RbPO3 (P21/c) was studied in r2SCAN, where its calculated minimum direct band gap equals 6.06 eV.
Within HSE06, KTl$_2$AlF$_6$ (Fm-3m) is found to have a calculated minimum direct band gap of 5.86 eV.
Within HSE06, PdSiBr$_7$ (P-1) is found to have a calculated minimum direct band gap of 1.52 eV.
CsBiHg$_2$Cl$_6$ (Pc) was studied in HSE06, where its calculated minimum direct band gap equals 3.49 eV.